Simulation summary

formula & system & functional & remark & result \\
\hline
4H-SiC (P63mc) with In on 6.25% of the C sites (3.0×10²¹ cm⁻³) & periodic array of neutral dopants, site beside 4 Si (hexagonal), at the undoped r2SCAN lattice, site symmetry 3m, no spin-orbit coupling & r²SCAN & not checked against measurements; another form is close in energy, and other methods may prefer it; the conduction band edge is ill-defined & shift on doping of the fourth-lowest level into which the conduction band edge splits 0.384 eV; spectral weight of the fourth-lowest level into which the conduction band edge splits 15 % \\
4H polytype of SiC (P6₃mc) with phosphorus substituted for 6.25% of its carbon atoms (3.0×10²¹ dopants per cm³) & periodic array of neutral dopants, site beside 4 Si (hexagonal), at the undoped r2SCAN lattice, site symmetry 3m, no spin-orbit coupling & LAK on r2SCAN geometries & not checked against measurements; another form is close in energy, and other methods may prefer it; its carriers are neither clearly free nor bound; the conduction band edge is ill-defined & shift on doping of the fourth-lowest level into which the conduction band edge splits 0.167 eV; spectral weight of the fourth-lowest level into which the conduction band edge splits 18 % \\
4H polytype of SiC (P6₃mc) with indium substituted for 6.25% of its silicon atoms (3.0×10²¹ dopants per cm³) & periodic array of neutral dopants, site beside 4 C (hexagonal), at the undoped r2SCAN lattice, site symmetry 3m, no spin-orbit coupling & LAK on r2SCAN geometries & not checked against measurements; another form is close in energy, and other methods may prefer it; its carriers are neither clearly free nor bound & shift on doping of the fourth-lowest level into which the conduction band edge splits (minority spin) 0.548 eV; spectral weight of the fourth-lowest level into which the conduction band edge splits (minority spin) 9 % \\
4H polytype of SiC (P6₃mc) with tellurium substituted for 2.08% of its carbon atoms (1.0×10²¹ dopants per cm³) & periodic array of neutral dopants, site beside 4 Si (hexagonal), at the undoped r2SCAN lattice, site symmetry m, no spin-orbit coupling & r²SCAN & not checked against measurements; another form is close in energy, and other methods may prefer it; the conduction band edge is ill-defined & shift on doping of the fourth-lowest level into which the conduction band edge splits 0.139 eV; spectral weight of the fourth-lowest level into which the conduction band edge splits 11 % \\